Calculated properties

crystal & system & method & remark & quadrupole coupling C_Q of ¹¹⁵In [MHz] & field-gradient asymmetry η \\
\hline
amorphous InGaZnO4 of low density (4.75 g/cm³) & In atom (bonded to 5 O and 1 H; to 5 O without the defect; 2.21 Å from the defect) at interstitial H (charge -1; as H on metal; nearest metals Ga at 1.6 Å, In at 2.2 Å, Zn at 3.5 Å, Zn at 3.8 Å and In at 4.0 Å) & r²SCAN & such values missed their lab check, which had only other elements; a learned potential made the glass; usually not the lowest form at this charge & 218 & 0.82 \\